Task: estimate the GGA-PBEsol result for the (1 1 0) face of Cs2RbAsF6 (space group Fm-3m, No. 225) (6.6 Å thick film).
Answer: EA 1.1 eV

Task: estimate the GGA-PBEsol result for neutral Se_Ga (next to 1 Ga, 1 S and 2 Se) in a sheet of Ga2SeS (32-atom simulation cell) (remark: doubtful).
Answer: EA 5.1 eV

Task: estimate the HISS result for the (0 1 0) face of Ag2GeS2Te (space group Imm2, No. 44) (5.9 Å thick film).
Answer: EA 4.2 eV

Q: What does r2SCAN-L give for the (0 0 1) face of BaH4O2Br2 (space group C2/c, No. 15) (11.4 Å thick film)?
A: The EA is 1.7 eV.

Q: What does GGA-PBEsol give for the (1 1 0) face of vacancy-ordered double perovskite rubidium hexabromopalladate (3.6 Å thick film)?
A: The EA is 5.1 eV.

Q: What does rMGGAC give for the (10-10) face of BaMg2FeH8 (space group P-3m1, No. 164) (7.8 Å thick film)?
A: The EA is 1.9 eV.

Task: estimate the GGA-PBEsol result for the (11-20) surface of Pb2O3 (space group R-3) (11.5 Å film).
Answer: EA 4.8 eV

Q: What does GGA-PBEsol give for the (1 0 0) face of KBiO2 (space group C2/c, No. 15) (12.8 Å thick film)?
A: The EA is 3.3 eV.

Task: estimate the r2SCAN+D4 result for the (11-20) face of LuBiO3 (space group R3c, No. 161) (8.8 Å thick film).
Answer: EA 3.2 eV

Q: What does WC give for the (0 1 0) face of cadmium telluride (space group Pbca, No. 61) (18.4 Å thick film)?
A: The EA is 4.0 eV.
As measured, CdTe (F-43m) has an electron affinity of 4.28 eV (p-type).

Task: estimate the r²SCAN result for an ultrathin sheet of Ti2TeSe6.
Answer: EA 5.2 eV

Q: What does HSE06+D3(BJ) give for an ultrathin sheet of AsP (space group P3m1, No. 156) (2 ML) (remark: doubtful)?
A: The EA is 4.5 eV.

Task: estimate the LDA result for the (11-20) face of ZnInPS (space group R3m, No. 160) (12.0 Å thick film).
Answer: EA 4.3 eV

Q: What does HISS give for the (1 0 0) face of Sr2AlBiO6 (space group I4/m, No. 87) (5.6 Å thick film)?
A: The EA is 3.4 eV.

Q: What does HSE give for the (110) surface of Tl2Cu2GeTe4 (space group Fmm2) (12.4 Å film)?
A: The EA is 4.1 eV.

Task: estimate the HSE result for the (10-11) face of Ca2PbBr6 (space group P-31m, No. 162) (9.0 Å thick film).
Answer: EA 3.0 eV

Task: estimate the r2SCAN+D3(BJ) result for an ultrathin sheet of Bi2SSe2 (space group R3m, No. 160) (1L nanosheet) (remark: doubtful).
Answer: EA 5.2 eV

Task: estimate the HSE result for the (1 1 0) face of V2AgO6 (space group P-1, No. 2) (9.9 Å thick film).
Answer: EA 6.1 eV

Q: What does r²SCAN give for a (010)-oriented film of ferrous pyrophosphate (thickness ≈ 12 Å, Cr substituted for the outermost Fe)?
A: The EA is 3.1 eV.

Task: estimate the rev-vdW-DF2 result for the (1 0 0) face of CaAg2SiSe4 (space group I222, No. 23) (7.0 Å thick film).
Answer: EA 4.6 eV

Q: What does GGA-PBEsol give for the (11-20) surface of In2Ga2STe3 (space group R3m) (6.2 Å film)?
A: The EA is 4.3 eV.

Q: What does GGA-PBEsol give for the (1 0 0) face of Cd2OSe (space group Cmc21, No. 36) (5.6 Å thick film)?
A: The EA is 4.5 eV.

Task: estimate the HSE result for the (11-20) face of KNaTeBr6 (space group P312, No. 149) (11.0 Å thick film).
Answer: EA 5.0 eV

Q: What does HSE give for the (1 1 0) face of wolframite-type iron(II) molybdate (3.6 Å thick film) (remark: doubtful)?
A: The EA is 5.1 eV.